First-principles data

With TPSS, we obtain for Ni substituting for Co in Fe7Co in Im-3m (1 in 4) a density of states within about 0.4 eV of the Fermi level of 0.797 states/eV per atom, a spin polarisation near the Fermi level of 11.58 %, a net spin moment of the cell of 71.68 μB and a largest spin moment on one atom of 2.413 μB. Calculations on monoclinic Nb$_{2}$Ta$_{4}$CN$_{2}$ in C2, monoclinic with r²SCAN yield a density of states within about 0.4 eV of the Fermi level of 0.320 states/eV per atom and an energy of mixing from Ta6CN2 and Nb6CN2 in the P-31m structure of -3.604 meV/atom. With r²SCAN, we obtain for Ni replacing Si (NiSi) (8-fold site) in orthorhombic Ca$_{5}$Si$_{3}$ in Fmmm, orthorhombic (1/12 substitution) a density of states within about 0.4 eV of the Fermi level of 0.414 states/eV per atom. Calculations on hexagonal NiZr$_{6}$Te$_{2}$ in P-62m, hexagonal with GGA-PBE yield a density of states within about 0.4 eV of the Fermi level of 0.747 states/eV per atom. Calculations on a neutral Ru-on-Cu antisite (next to 8 Al, 3 Cu and 3 Ru) in RuCuAl2 in Cmmm (32-atom cell) with GGA-PBEsol yield a density of states within about 0.4 eV of the Fermi level of 0.303 states/eV per atom. With r2SCAN+rVV10, we obtain for Hf2ZrSTe4Se in Cm a density of states within about 0.4 eV of the Fermi level of 0.174 states/eV per atom. With GGA-PBEsol, we obtain for a neutral vacant Pd site (VPd) in C15 Laves phase Pd$_{2}$Ba in Fd-3m, cubic (simulation box of 24 atoms) a density of states within about 0.4 eV of the Fermi level of 0.283 states/eV per atom. With PBE+D3(BJ), we obtain for SnGe3 in R3m a density of states within about 0.4 eV of the Fermi level of 0.077 states/eV per atom. Calculations on neutral Cu at an interstitial site (Cu$_\text{i}$) in trigonal WSiC$_{2}$ in P3m1, trigonal (simulation box of 36 atoms) with GGA-PBEsol yield a density of states within about 0.4 eV of the Fermi level of 0.313 states/eV per atom. With optB88-vdW, we obtain for Sb replacing Se (SbSe) in cubic palladium diselenide (PdSe$_{2}$) in Pa-3, cubic (1/16 substitution) a density of states within about 0.4 eV of the Fermi level of 0.556 states/eV per atom. With r2SCAN+rVV10, we obtain for γ′-AlCu$_{3}$ a density of states within about 0.4 eV of the Fermi level of 0.302 states/eV per atom. With PBE+D3(BJ), we obtain for As substituting for Se (next to 3 Mo) in SnMoSe4 in P-6m2 (1 in 16) a density of states within about 0.4 eV of the Fermi level of 0.307 states/eV per atom. With GGA-PBE, we obtain for Ti substituting for Mo in WMoN2 in P3m1 (1 in 9) a density of states within about 0.4 eV of the Fermi level of 0.652 states/eV per atom. With LDA, we obtain for N replacing C (NC) in α-Ti$_{3}$C$_{2}$Si (dopant: N, 25%) a density of states within about 0.4 eV of the Fermi level of 0.352 states/eV per atom. With r²SCAN, we obtain for orthorhombic HfMgB$_{4}$ in Pmmm, orthorhombic a density of states within about 0.4 eV of the Fermi level of 0.200 states/eV per atom. Calculations on Cu replacing Ni (CuNi) in β-GaNi (1/16 substitution) with r²SCAN yield a density of states within about 0.4 eV of the Fermi level of 0.410 states/eV per atom. With GGA-PBEsol, we obtain for SrZn5 in P6/mmm a density of states within about 0.4 eV of the Fermi level of 0.372 states/eV per atom. With GGA-PBE, we obtain for orthorhombic Ni$_{2}$Sr$_{2}$SiGe in Pmm2, orthorhombic a density of states within about 0.4 eV of the Fermi level of 0.800 states/eV per atom. With PW91, we obtain for Hf substituting for Ti (site 1 of 2) in Ti2IrPtSi4 in Pm (under +1.5% of biaxial strain in the (100) plane (on the ordered crystal's own axes), 25% Hf) a density of states within about 0.4 eV of the Fermi level of 0.441 states/eV per atom. With r²SCAN, we obtain for a neutral vacant Cu site (VCu) in rhombohedral Al$_{4}$CuRu in R-3m, rhombohedral (simulation box of 24 atoms) a density of states within about 0.4 eV of the Fermi level of 0.374 states/eV per atom. Calculations on B2 AuY in Pm-3m, cubic with WC yield a density of states within about 0.4 eV of the Fermi level of 0.681 states/eV per atom. With r²SCAN, we obtain for Ga replacing C (GaC) (site 2 of 4) in monoclinic ordered Sn$_{0.25}$Ge$_{1.75}$C in Cm, monoclinic (dopant: Ga, 8.33%) a density of states within about 0.4 eV of the Fermi level of 0.087 states/eV per atom. With GGA-PBE, we obtain for In substituting for Ge in Pt4GeSi in Cmmm (1 in 4) a density of states within about 0.4 eV of the Fermi level of 0.302 states/eV per atom. Calculations on a neutral vacant P site (VP) in tetragonal CoNb$_{4}$P in P4/mcc, tetragonal (simulation box of 24 atoms) with GGA-PBEsol yield a density of states within about 0.4 eV of the Fermi level of 1.001 states/eV per atom.